| Formula | Space group | Case | Functional | Lattice constant a [Å] | Lattice constant b [Å] | Lattice constant c [Å] | Density [g/cm³] | Mean distance to the nearest neighbour [Å] | Shortest distance from Mo to its first shell of neighbours [Å] |
|---|---|---|---|---|---|---|---|---|---|
| V2TaMoO8 | Cmmm | -1.5% uniaxial strain along [100] | PBE | 6.507 | 6.700 | 6.002 | 6.432 | 1.975 | 1.950 |